{"compound": "tetragonal Si5B2Se", "space_group": "I-42m", "method": "GGA-PBE", "ΔEf [eV per atom]": 0.0}
{"compound": "hexagonal ThCo4B", "space_group": "P6/mmm", "method": "r²SCAN", "ΔEf [eV per atom]": -0.2}
{"compound": "RbLiSe", "space_group": "P4/nmm", "method": "GGA-PBE", "ΔEf [eV per atom]": -1.2}
{"compound": "K3GdF6", "space_group": "P21/c", "method": "r²SCAN", "ΔEf [eV per atom]": -3.5}
{"compound": "Br2O3", "space_group": "P1", "method": "r2SCAN+rVV10", "ΔEf [eV per atom]": 0.3}
{"compound": "orthorhombic YMn2AsN", "space_group": "Cmcm", "method": "r²SCAN", "ΔEf [eV per atom]": -1.0}
{"compound": "hexagonal CoTaN2", "space_group": "P6_3/mmc", "method": "r²SCAN", "ΔEf [eV per atom]": -0.6}
{"compound": "Lu2B3C5", "space_group": "Amm2", "method": "r²SCAN", "ΔEf [eV per atom]": -0.3}
{"compound": "monoclinic NaAcSiSe4", "space_group": "P2_1", "method": "r2SCAN+rVV10", "ΔEf [eV per atom]": -1.4}
{"compound": "trigonal Li2FeO3", "space_group": "P3_1", "method": "r2SCAN+U", "ΔEf [eV per atom]": -1.8}
{"compound": "tetragonal Ba2CrF6", "space_group": "P4/mbm", "method": "r²SCAN", "ΔEf [eV per atom]": -3.6}
{"compound": "orthorhombic TaIrSi", "space_group": "Pnma", "method": "r²SCAN", "ΔEf [eV per atom]": -0.9}
{"compound": "KBa2Ga5Si", "space_group": "P-6m2", "method": "r²SCAN", "ΔEf [eV per atom]": -0.4}
{"compound": "monoclinic CsBeAs", "space_group": "C2/m", "method": "HSEsol", "ΔEf [eV per atom]": -0.5}
{"compound": "monoclinic NaLi2Cu3O6", "space_group": "C2/m", "method": "r²SCAN", "ΔEf [eV per atom]": -1.2}
{"compound": "Ta", "space_group": "Im-3m", "method": "GGA-PBE", "ΔEf [eV per atom]": 0.0}